compound  case  method  remark  ⁷¹Ga quadrupole coupling constant (C_Q) [MHz]  quadrupole asymmetry parameter η
amorphous InGaZnO4  Ga atom (bonded to 4 O; 2.81 Å from the defect) at an O vacancy holding one H (charge -1; as H on metal; the missing O was bonded to 2 In, 1 Ga and 1 Zn; nearest metals In at 1.6 Å, In at 2.0 Å, Zn at 2.2 Å, Ga at 3.3 Å and Ga at 3.4 Å)  r2SCAN  such values missed their lab check; a learned potential made the glass; metals trap two of the electrons, and in HSE06 such forms are almost never as stable as charge +1  24.5  0.57